Within PET-OMat-S (machine-learned potential), Ta₈Cr in I4/mmm is found to have a bulk modulus of 192 GPa. In3GaP3Bi in Cm was studied in GGA-PBEsol, where its bulk modulus equals 57 GPa. Within GGA-PBEsol, TiMoCo₈Al₂ in P3m1 is found to have a bulk modulus of 227 GPa. Within HSE, TaCoNi₂ in P4/mmm is found to have a bulk modulus of 255 GPa. Within PET-OMat-S (machine-learned potential), CaGa₂Te₄ in Cccm is found to have a bulk modulus of 23 GPa. Within GGA-PBEsol, La3Ni2 in I4/mmm is found to have a bulk modulus of 43 GPa. Within r²SCAN, FeIr3 in Pm-3m (remark: not the ground state; doubtful) is found to have a bulk modulus of 360 GPa. Lu₂C₂N₄O in C2/c was studied in MACE-MPA-0 (machine-learned potential), where its bulk modulus equals 141 GPa. Nb₃CAs in Cmcm (cell parameters taken from V₃CAs) was studied in PET-OMAD-S (machine-learned potential), where its bulk modulus equals 520 GPa. Ba₅Ga₆ in P6̄m2 (cell parameters taken from Ba₅Al₆) was studied in GGA-PBEsol, where its bulk modulus equals 24 GPa. CoPt₂Pd in P4/mmm was studied in PET-OMat-S (machine-learned potential), where its bulk modulus equals 191 GPa. Within GGA-PBEsol, LaAuGa in P6₃/mmc is found to have a bulk modulus of 80 GPa. CrTaN2 in Cm was studied in MACE-MPA-0 (machine-learned potential), where its bulk modulus equals 259 GPa. Within SevenNet-0 (machine-learned potential), Mg₅HgS₄Se₂ in P3m1 is found to have a bulk modulus of 48 GPa. TiCoNiCu in Pmmm was studied in HSEsol, where its bulk modulus equals 218 GPa. V6C3B in R3 was studied in PET-OMAD-S (machine-learned potential), where its bulk modulus equals 244 GPa. rutile WO2 in P42/mnm was studied in r²SCAN, where its bulk modulus equals 317 GPa. Within SevenNet-0 (machine-learned potential), MnFe5Pt6 in Cmmm (remark: not the ground state) is found to have a bulk modulus of 119 GPa. BaCaSeTe in R3m was studied in PET-MAD-S 1.6 (machine-learned potential), where its bulk modulus equals 40 GPa. Within PET-OMat-S (machine-learned potential), CoAuSn₂ in P3̄m1 is found to have a bulk modulus of 94 GPa. Within PET-MAD-S 1.6 (machine-learned potential), GaBN₂ in P3m1 is found to have a bulk modulus of 256 GPa. Within MACE-MPA-0 (machine-learned potential), AgBi2Sb in Pmmm is found to have a bulk modulus of 54 GPa. Pd₃In in Pm3̄m was studied in WC, where its bulk modulus equals 168 GPa. Within r²SCAN, Pd₂GaPb₃ in Fmm2 is found to have a bulk modulus of 73 GPa. Within r²SCAN, Y₂Pt₃PdSn₂ in P3m1 (cell parameters taken from Y₂Pt₃PdGa₂) is found to have a bulk modulus of 192 GPa. Within r2SCAN+rVV10, TaF₄ in I4/mmm is found to have a bulk modulus of 60 GPa. Within GGA-PBEsol, Ag₂AuSn₄ in C2/m is found to have a bulk modulus of 73 GPa. Within GGA-PBEsol, Hf₃Sc₃CoSb₂ in P6̄2m is found to have a bulk modulus of 101 GPa. Within EAM (force field), Co3Pt5 in P4/mmm is found to have a bulk modulus of 252 GPa. Within MACE-MPA-0 (machine-learned potential), TaMo₂O₈ in C2/m is found to have a bulk modulus of 31 GPa. Mg₃AlB₈ in P6/mmm was studied in PET-MAD-S 1.6 (machine-learned potential), where its bulk modulus equals 134 GPa. Within r2SCAN+D3(BJ), LaHAt₂ in R3m is found to have a bulk modulus of 23 GPa.